First-principles data

Task: estimate the DFT (PBEsol) result for RbScSe2 (R-3m).
Answer: mean electron mass 0.60 electron masses

Q: What does DFT (LDA) give for KBrCl2 (P63/mmc)?
A: The mean electron mass is 1.04 electron masses.

Q: What does LAK give for PbAlBHfSe6 (R3)?
A: The mean electron mass is 0.41 electron masses.

Task: estimate the DFT (r2SCAN) result for ordered Cd₀.₂₅Mg₀.₇₅O (R3̄m).
Answer: mean electron mass 0.40 electron masses

Q: What does TM give for Ba₂SrTeS₂ (Cm) (remark: doubtful)?
A: The mean electron mass is 0.44 electron masses.

Task: estimate the r²SCAN+rVV10 result for Ga6P3Sb2As (Cm).
Answer: mean electron mass 0.24 electron masses

Task: estimate the DFT (r2SCAN) result for Mg₂GeO₄ (Imma).
Answer: mean electron mass 0.38 electron masses

Q: What does DFT (r2SCAN) give for MnC₂N₂SeS (Cm) (remark: not the ground state)?
A: The mean electron mass is 1.16 electron masses.

Task: estimate the DFT (r2SCAN) result for Hf2Pt2AlSb (I-42d).
Answer: mean electron mass 0.74 electron masses

Task: estimate the DFT (PBEsol) result for CsRbSbF₅ (Amm2).
Answer: mean electron mass 1.17 electron masses

Q: What does DFT (r2SCAN) give for Zn₄S₂SeTe (P4̄m2)?
A: The mean electron mass is 0.16 electron masses.

Task: estimate the DFT (PBEsol) result for Pb₃S₂Se (P3̄m1) (remark: doubtful).
Answer: mean electron mass 0.12 electron masses